DFT results

Mn5As2O12 in R-3
functional: r2SCAN
magnetization M: 0.00 Bohr magnetons per atom